Calculated properties

Compound & Symmetry & Method & Result \\
\hline
intermetallic Ba3Pd2Sn7 & Cmmm & DFT-r2SCAN & n(Ba 5p) per atom summed over filled states 6.0; Ba 5p-band center vs. EF (occupied states) -13.52 eV; n(Pd 4d) per atom summed over filled states 9.4; Pd 4d-band center vs. EF (occupied states) -3.21 eV; n(Sn 5s) per atom summed over filled states 1.6; Sn 5s-band center vs. EF (occupied states) -6.99 eV \\
Ti6PtZn5 & Cmmm & DFT-r2SCAN & n(Ti 3d) per atom summed over filled states 3.1; Ti 3d-band center vs. EF (occupied states) -1.52 eV; n(Pt 5d) per atom summed over filled states 9.0; Pt 5d-band center vs. EF (occupied states) -3.98 eV; n(Zn 3d) per atom summed over filled states 9.9; Zn 3d-band center vs. EF (occupied states) -7.22 eV \\
CsCdInCl6 (cesium cadmium indium chloride) & P312 & r2SCAN+rVV10 & n(Cs 5p) per atom summed over filled states 6.0; DOS-weighted average of E − E_VBM over occupied Cs 5p states -5.76 eV; n(Cd 4d) per atom summed over filled states 10; DOS-weighted average of E − E_VBM over occupied Cd 4d states -6.20 eV; n(In 5s) per atom summed over filled states 0.8; DOS-weighted average of E − E_VBM over occupied In 5s states -5.86 eV \\
TaHTeSe & R3m & r2SCAN+rVV10 & n(Ta 5d) per atom summed over filled states 4.0; n(H 1s) per atom summed over filled states 1.1; DOS-weighted average of E − E_VBM over occupied H 1s states -6.01 eV; n(Te 5s) per atom summed over filled states 1.8; DOS-weighted average of E − E_VBM over occupied Te 5s states -10.81 eV; n(Te 5p) per atom summed over filled states 4.1 \\
RbLa2C6O6N6Cl & P63/m & DFT-r2SCAN & n(C 2p) per atom summed over filled states 1.7; DOS-weighted average of E − E_VBM over occupied C 2p states -5.97 eV; n(O 2p) per atom summed over filled states 4.7; DOS-weighted average of E − E_VBM over occupied O 2p states -2.79 eV; n(N 2p) per atom summed over filled states 3.8; DOS-weighted average of E − E_VBM over occupied N 2p states -3.15 eV \\
Ir3Ge7-type molybdenum antimonide & - & DFT-r2SCAN & n(Mo 4d) per atom summed over filled states 5.6; Mo 4d-band center vs. EF (occupied states) -1.77 eV; n(Sb 5s) per atom summed over filled states 1.6; Sb 5s-band center vs. EF (occupied states) -9.09 eV; n(Sb 5p) per atom summed over filled states 3.2; Sb 5p-band center vs. EF (occupied states) -2.90 eV \\
intermetallic IrBi3 & Im-3 & r2SCAN+rVV10 & n(Ir 5d) per atom summed over filled states 8.2; Ir 5d-band center vs. EF (occupied states) -2.52 eV; n(Bi 6s) per atom summed over filled states 1.8; Bi 6s-band center vs. EF (occupied states) -10.82 eV; n(Bi 6p) per atom summed over filled states 3.1; Bi 6p-band center vs. EF (occupied states) -2.74 eV \\
intermetallic AgGa6Al5 & C2/m & DFT-r2SCAN & n(Al 3p) per atom summed over filled states 1.9; Al 3p-band center vs. EF (occupied states) -4.71 eV \\
Tl2AgF8 (thallium silver fluoride) & C2/m & DFT-r2SCAN & n(Tl 6s) per atom summed over filled states 0.6; DOS-weighted average of E − E_VBM over occupied Tl 6s states -5.95 eV; n(Tl 6p) per atom summed over filled states 0.5; DOS-weighted average of E − E_VBM over occupied Tl 6p states -3.80 eV; n(Ag 4d) per atom summed over filled states 9.3; DOS-weighted average of E − E_VBM over occupied Ag 4d states -2.18 eV \\
LaTiO3Br & C2/m & DFT-r2SCAN & n(La 5d) per atom summed over filled states 1.2; DOS-weighted average of E − E_VBM over occupied La 5d states -2.14 eV; n(La 4f) per atom summed over filled states 0.2; DOS-weighted average of E − E_VBM over occupied La 4f states -1.24 eV; n(Ti 3d) per atom summed over filled states 1.9; DOS-weighted average of E − E_VBM over occupied Ti 3d states -2.72 eV \\
C24H30Cl4N4O2 & P-1 & r2SCAN+rVV10 & n(N 2p) per atom summed over filled states 3.4; DOS-weighted average of E − E_VBM over occupied N 2p states -7.19 eV; n(Cl 3p) per atom summed over filled states 5.7; DOS-weighted average of E − E_VBM over occupied Cl 3p states -0.88 eV \\
MnFeB (manganese iron boride) & P-1 & DFT-r2SCAN & n(Mn 3d) per atom summed over filled states 5.7; Mn 3d-band center vs. EF (occupied states) -2.93 eV; n(Fe 3d) per atom summed over filled states 6.7; Fe 3d-band center vs. EF (occupied states) -2.89 eV; n(B 2p) per atom summed over filled states 2.8; B 2p-band center vs. EF (occupied states) -4.83 eV \\
KZn2(BO3)Br2 & R32 & DFT-r2SCAN & n(O 2p) per atom summed over filled states 5.2; DOS-weighted average of E − E_VBM over occupied O 2p states -3.04 eV; n(Br 4p) per atom summed over filled states 5.7; DOS-weighted average of E − E_VBM over occupied Br 4p states -0.87 eV \\
RbYSeS & P63mc & r2SCAN+rVV10 & n(Rb 4p) per atom summed over filled states 6.0; DOS-weighted average of E − E_VBM over occupied Rb 4p states -10.39 eV; n(Y 4d) per atom summed over filled states 1.7; n(Se 4p) per atom summed over filled states 4.9; DOS-weighted average of E − E_VBM over occupied Se 4p states -1.29 eV; n(S 3p) per atom summed over filled states 5.0 \\
CaMg2RuH8 (calcium magnesium ruthenium hydride) & P-3m1 & DFT-r2SCAN & n(Ru 4d) per atom summed over filled states 7.9; DOS-weighted average of E − E_VBM over occupied Ru 4d states -1.77 eV; n(H 1s) per atom summed over filled states 1.4; DOS-weighted average of E − E_VBM over occupied H 1s states -3.00 eV \\
Mg14CoAlO16 (magnesium cobalt aluminum oxide) & Pmmm & r2SCAN+U & n(Co 3d) per atom summed over filled states 7.9; DOS-weighted average of E − E_VBM over occupied Co 3d states -1.04 eV; n(Al 3p) per atom summed over filled states 0.7; DOS-weighted average of E − E_VBM over occupied Al 3p states -7.46 eV; n(O 2p) per atom summed over filled states 5.5; DOS-weighted average of E − E_VBM over occupied O 2p states -5.58 eV \\
Cu3(SeO3)2Cl2 & P-1 & r2SCAN+U & n(O 2p) per atom summed over filled states 5.0; DOS-weighted average of E − E_VBM over occupied O 2p states -3.45 eV \\
CsLaPo2 & R-3m & r2SCAN+rVV10 & n(Po 6p) per atom summed over filled states 4.8; DOS-weighted average of E − E_VBM over occupied Po 6p states -1.23 eV \\
Fe6CN & R-3 & DFT-r2SCAN & n(Fe 3d) per atom summed over filled states 6.6; Fe 3d-band center vs. EF (occupied states) -2.99 eV; n(C 2p) per atom summed over filled states 3.5; C 2p-band center vs. EF (occupied states) -5.93 eV; n(N 2p) per atom summed over filled states 4.3; N 2p-band center vs. EF (occupied states) -6.97 eV \\
Cd2P6O17 & P21/c & DFT-r2SCAN & n(Cd 4d) per atom summed over filled states 10; DOS-weighted average of E − E_VBM over occupied Cd 4d states -5.21 eV; n(P 3p) per atom summed over filled states 1.1; DOS-weighted average of E − E_VBM over occupied P 3p states -5.90 eV; n(O 2p) per atom summed over filled states 5.0; DOS-weighted average of E − E_VBM over occupied O 2p states -2.99 eV \\
intermetallic Sr3Au3Zn2 & Cmcm & DFT-r2SCAN & n(Au 5d) per atom summed over filled states 9.8; Au 5d-band center vs. EF (occupied states) -4.74 eV; n(Zn 3d) per atom summed over filled states 10; Zn 3d-band center vs. EF (occupied states) -7.56 eV \\
intermetallic Hf6PtSn2 & P-62m & DFT-r2SCAN & n(Hf 5d) per atom summed over filled states 3.1; Hf 5d-band center vs. EF (occupied states) -1.87 eV; n(Pt 5d) per atom summed over filled states 8.7; Pt 5d-band center vs. EF (occupied states) -4.64 eV; n(Sn 5s) per atom summed over filled states 1.3; Sn 5s-band center vs. EF (occupied states) -8.14 eV \\
Y4PdGe8 & Pmm2 & DFT-r2SCAN & n(Ge 4p) per atom summed over filled states 2.8; Ge 4p-band center vs. EF (occupied states) -2.77 eV \\
intermetallic DyCoSn2 & P-1 & DFT-r2SCAN & n(Sn 5p) per atom summed over filled states 2.8; Sn 5p-band center vs. EF (occupied states) -3.05 eV \\